At the rMS-RPBEl level, Ti2C (Pbcn) (remark: doubtful: it includes the strain energy of another functional's geometry) shows an energy relative to the Fd-3m structure of 48.13 meV/atom.
At the DFT-r2SCAN level, Mg2SiO4 (I-42d) shows an energy relative to the Fd-3m structure of 10.41 meV/atom.
At the AM05 level, MgAl2O4 (Imma) (remark: doubtful: it includes the strain energy of another functional's geometry) shows an energy relative to the Fd-3m structure of 51.81 meV/atom.